DFT results

- bare NiSi(010), in the setting Pnma, whose b is the shortest axis, Cl atom (bonded to Hf, and to Si of the surface) of intact adsorbed HfCl4, coverage 0.89 per nm²: RPBE ΔSCF on r2SCAN+rVV10 geometries (remark: not checked against measurements; the thin slab distorts; the surface is metastable, as it has a lower form) BE(Cl 2p3/2) + Φ(adsorbate-free surface) − BE(Cl 2p3/2, Cl bonded to Hf in HfCl$_4$ gas) -2.06 eV
- amorphous InGaZnO$_4$ with a low mass density of 5.24 g cm⁻³, O atom (bonded to 3 In and 1 Zn; 2.60 Å from the defect) at interstitial H (charge -1; as H on metal; nearest metals Zn at 1.8 Å, In at 1.9 Å, In at 2.8 Å, Ga at 2.8 Å and In at 3.1 Å): r2SCAN meta-GGA (remark: not checked against measurements; a learned potential made the glass; usually not the lowest form at this charge; without the cell's charged background, about 0.2 eV higher per unit of positive charge; with the core hole its sign may differ) ΔE$_B$(O 1s, initial state) with respect to the pristine-film O average -0.23 eV, O 1s BE shift (initial state only, same atom, defective minus pristine) -0.17 eV